DFT results

[r²SCAN] Tl2SnF6 [P-3m1]: shear modulus = 11.7 GPa, Young's modulus = 31.3 GPa, Poisson ratio = 0.34, density = 7.02 g/cm³, hydrostatic bulk modulus = 32.7 GPa, universal anisotropy index = 0.23